DFT results

| formula | symmetry | method | remark | result | expt. |
|---|---|---|---|---|---|
| trigonal Cd1 I6 Rh1 Tl1 | P312 | PBEsol+DMFT | - | largest persistent d-electron local moment in the paramagnet 0.000 Bohr magnetons; maximum instantaneous local moment of a d shell 1.123 Bohr magnetons | - |
| tetragonal I4 In1 Li1 Na2 | I4/mmm | DFT-r2SCAN | - | ΔHf -1.30 eV atom⁻¹ | - |
| tetragonal Ca2 Cs1 Rb1 Sb2 | P4mm | PET-OMat-S (machine-learned potential) | - | K0 17 GPa | - |
| monoclinic Cu1 W7 | C2/m | EAM (force field) | - | K0 260 GPa | - |
| rhombohedral Al2 As2 In3 P3 | R3m | PET-OMat-S+D3(BJ) (machine-learned potential) | without LO-TO splitting | highest optical phonon frequency at Γ 438 cm-1 | - |
| monoclinic Ge1 S2 Se2 Si1 | C2 | WC | - | hole effective mass (harmonic mean over directions) 1.174 m_e | - |
| trigonal Al4 Ga1 In1 Sb6 | P3m1 | PET-MAD-S 1.6 (machine-learned potential) | - | ΔHf -0.24 eV atom⁻¹ | - |
| cubic diamond (carbon) | - | DD-RSH-CAM | - | calculated minimum vertical band gap 7.679 eV | smallest direct gap = 7.3 eV (diamond, 298 K) |